First-principles data

compound; space group; functional; computed band gap [eV]; lab value
Ca1 Sb1 Zr1; P4/nmm, #129; r2SCAN+rVV10; 0.00; -
Li2Cu2Mg2PH4Br9; P1; HSE06; 3.61; -
MgSnO3; R3c; HSE06; 4.14; MgSnO3 (phase not stated): optical gap 3.38 eV (film, direct allowed, spray-deposited from 1:1 Mg:Sn solution, annealed at 500 C, Tauc plot)
orthorhombic Y2TiO5; Pnma; an optimally tuned hybrid with spin-orbit coupling; 6.12; -
Ge1 O5 S1; C2/c, #15; evGW0; 7.13; -
Al2Cr3O12; R-3; HSE06; 3.70; -
Pd1 Se1; P42/mbc, #135; HSE06; 0.92; Pd1 Se1 (P42/m): band gap 0.2 eV (thermal gap)
Ga2 Hg3 S6; P21, #4; DD-r2SCANH with spin-orbit coupling; 2.05; -
Mg2Al2GeTe3; P21; HSE06; 1.87; -
B4 Hf2 N4 Zr5; P63/mmc, #194; r²SCAN; 0.00; -
Li4Sr4Ga3AlN8; P-1; DD-RSH-CAM with spin-orbit coupling; 3.59; -
Ag1 Au3 O8 Sc4; R-3m, #166; G0W0 with spin-orbit coupling; 3.27; -